{"formula": "the fourth transition state in the aqueous cleavage of the Hf-O bond of HfF3-OHf(OH)3 (a cluster model of HfO2) by H2O2 (keeping its O-O bond)", "case": "3 further explicit waters, etchant at 1 mol/L, a path on which the metal first binds the new group; at this point: Hf-O breaks", "xc": "B3LYP-D4/C-PCM", "Hf(central)–O(leaving) bond length [Å]": 2.937, "imag. freq. (abs. value) [cm⁻¹]": 99}